Task: estimate the r2SCAN molecular dynamics result for the recoil ejection of WH from the surface of (110)-oriented tungsten with 7.1 × 10¹⁴ hydrogen atoms/cm² added to its bare surface (11.43 eV outward recoil normal to the surface applied to all of WH including shared ligands, one trajectory, 10 W-W, 2 W-H, 2 H-W bonds to the surface, W 1.07 Å below the highest atom, A = 0.85 nm², T = 0 K, fragment tracked as kicked atoms plus retained ligands, lost pieces excluded).
Answer: magnetic moment within the departing fragment's atomic spheres (at 16.19 fs) 0.00 μB, magnetic moment within the departing fragment's atomic spheres (at 31.59 fs) 1.44 μB, magnetic moment within the departing fragment's atomic spheres (at 50.23 fs) 2.14 μB, magnetic moment within the departing fragment's atomic spheres (at 71.83 fs) 2.62 μB, magnetic moment within the departing fragment's atomic spheres (at 95.65 fs) 3.74 μB and magnetic moment within the departing fragment's atomic spheres (at 127.57 fs) 4.18 μB

Q: What does r2SCAN molecular dynamics give for the recoil ejection of HfCl3 from the surface of amorphous HfO2 with 6.7 OH per nm², then modified (added HCl: 5.0 per nm²) (kick along the outward normal to the group HfCl3 as a whole with ligands that it shared with its neighbours, which has 4 Hf-O and 1 Cl-Hf bonds to the surface and whose Hf lies 1.85 Å below the highest atom, 1.19 nm² cell at 0 K, one trajectory after a recoil of 8.154 eV, the departing fragment being the kicked atoms with any ligands that hung on them, less any that have broken away) (remark: may be off, as the trajectory didn't conserve energy well; a learned potential made the glass)?
A: The magnetic moment within the departing fragment's atomic spheres (at 23.8 fs) is 0.00 μB, the magnetic moment within the departing fragment's atomic spheres (at 50.8 fs) is 0.00 μB, the magnetic moment within the departing fragment's atomic spheres (at 88.3 fs) is 0.00 μB, the magnetic moment within the departing fragment's atomic spheres (at 134.8 fs) is 0.00 μB, the magnetic moment within the departing fragment's atomic spheres (at 200.8 fs) is 0.00 μB and the magnetic moment within the departing fragment's atomic spheres (at 274.44 fs) is 0.00 μB.

Q: What does r2SCAN molecular dynamics give for the recoil ejection of Cl from the surface of bare buckled-dimer Si(100)-p(2×2) + Cl (8.5 nm⁻²) (kick along the outward normal to the Cl atom, which has 1 Cl-Si bond to the surface and is outermost, 1.18 nm² cell at 0 K, one trajectory after a recoil of 4.509 eV, the departing fragment being the kicked atoms with any ligands that hung on them, less any that have broken away) (remark: may be off, as the trajectory didn't conserve energy well)?
A: The magnetic moment within the departing fragment's atomic spheres (at 10.49 fs) is 0.00 μB, the magnetic moment within the departing fragment's atomic spheres (at 23.27 fs) is 0.00 μB, the magnetic moment within the departing fragment's atomic spheres (at 39.39 fs) is 0.00 μB, the magnetic moment within the departing fragment's atomic spheres (at 105.2 fs) is 0.06 μB, the magnetic moment within the departing fragment's atomic spheres (at 176.65 fs) is 0.05 μB and the magnetic moment within the departing fragment's atomic spheres (at 243.97 fs) is 0.10 μB.

Q: What does r2SCAN molecular dynamics give for the recoil ejection of ZrBr3 from the surface of initially bare monoclinic ZrO2(-111), then modified (O replaced by 2 Br: 6.8 per nm²) (kick along the outward normal to the group ZrBr3 as a whole, which has 3 Zr-Br bonds to the surface and whose Zr lies 2.12 Å below the highest atom, 1.33 nm² cell at 0 K, one trajectory after a recoil of 2.348 eV, the departing fragment being the kicked atoms with any ligands that hung on them, less any that have broken away) (remark: may be off, as the trajectory didn't conserve energy well)?
A: The magnetic moment within the departing fragment's atomic spheres (at 44.04 fs) is 0.00 μB, the magnetic moment within the departing fragment's atomic spheres (at 95.04 fs) is 0.00 μB, the magnetic moment within the departing fragment's atomic spheres (at 149.04 fs) is 0.00 μB, the magnetic moment within the departing fragment's atomic spheres (at 218.04 fs) is 0.00 μB, the magnetic moment within the departing fragment's atomic spheres (at 305.03 fs) is 0.00 μB and the magnetic moment within the departing fragment's atomic spheres (at 416.03 fs) is 0.00 μB.

Task: estimate the r2SCAN molecular dynamics result for the recoil ejection of ZnBr from the surface of OH-terminated a-InGaZnO4, reconstructed, with 6.9 Br/nm² substituted for OH (kick along the outward normal to the group ZnBr as a whole with ligands that it shared with its neighbours, which has 2 Zn-O, 1 Zn-Br, 1 Br-In and 1 Br-Zn bonds to the surface and whose Zn lies 1.66 Å below the highest atom, 1.16 nm² cell at 0 K, one trajectory after a recoil of 4.775 eV, the departing fragment being the kicked atoms with any ligands that hung on them, less any that have broken away) (remark: may be off, as the trajectory didn't conserve energy well; a learned potential made the glass).
Answer: magnetic moment within the departing fragment's atomic spheres (at 23.04 fs) 0.00 μB, magnetic moment within the departing fragment's atomic spheres (at 44.04 fs) 0.00 μB, magnetic moment within the departing fragment's atomic spheres (at 74.04 fs) 0.00 μB, magnetic moment within the departing fragment's atomic spheres (at 104.04 fs) 0.00 μB, magnetic moment within the departing fragment's atomic spheres (at 140.04 fs) 0.00 μB and magnetic moment within the departing fragment's atomic spheres (at 179.04 fs) 0.00 μB

Q: What does r2SCAN molecular dynamics give for the recoil ejection of TiF from the surface of fluorinated anatase TiO2(001), with 4.7 terminal F per nm² (kick along the outward normal to the group TiF as a whole, which has 4 Ti-O bonds to the surface and whose Ti lies 1.45 Å below the highest atom, 1.28 nm² cell at 0 K, one trajectory after a recoil of 15.42 eV, the departing fragment being the kicked atoms with any ligands that hung on them, less any that have broken away)?
A: The magnetic moment within the departing fragment's atomic spheres (at 8.05 fs) is 0.00 μB, the magnetic moment within the departing fragment's atomic spheres (at 16.15 fs) is 0.00 μB, the magnetic moment within the departing fragment's atomic spheres (at 26 fs) is 0.00 μB, the magnetic moment within the departing fragment's atomic spheres (at 37.24 fs) is 0.00 μB, the magnetic moment within the departing fragment's atomic spheres (at 53.52 fs) is 0.00 μB and the magnetic moment within the departing fragment's atomic spheres (at 74.21 fs) is 0.00 μB.

Q: What does r2SCAN molecular dynamics give for the recoil ejection of GeH from the surface of Si0.5Ge0.5(100) terminated with OH on the Si and H on the Ge of every mixed Si–Ge dimer, in an alternating arrangement along the row (kick along the outward normal to the group GeH as a whole, which has 2 Ge-Ge and 1 Ge-Si bonds to the surface and whose Ge lies 2.09 Å below the highest atom, 1.22 nm² cell at 0 K, one trajectory after a recoil of 8.068 eV, the departing fragment being the kicked atoms with any ligands that hung on them, less any that have broken away)?
A: The magnetic moment within the departing fragment's atomic spheres (at 11.8 fs) is 0.00 μB, the magnetic moment within the departing fragment's atomic spheres (at 23.8 fs) is 0.00 μB, the magnetic moment within the departing fragment's atomic spheres (at 38.8 fs) is 0.00 μB, the magnetic moment within the departing fragment's atomic spheres (at 57.61 fs) is 0.00 μB, the magnetic moment within the departing fragment's atomic spheres (at 81.94 fs) is 0.00 μB and the magnetic moment within the departing fragment's atomic spheres (at 108.11 fs) is 0.66 μB.